Computed values

## clean bixbyite In2O3(111) surface, surface In atom (bonded to 5 O, and to I of the adsorbate; 0.8 Å below the adsorbate-free surface's top heavy atom) beside reacted SiH2I2 (split into H2ISi (on O) and I (on In)), at a coverage of 0.56/nm²
HSE06 ΔSCF on r2SCAN+rVV10 geometries results
remark: its lab check passed, but had no case like this; its calibration, in a metal, may not carry over; other products may be lower
BE(In 3d5/2) relative to E_vac of the surface prior to adsorption (single-line experimental calibration): 449.21 eV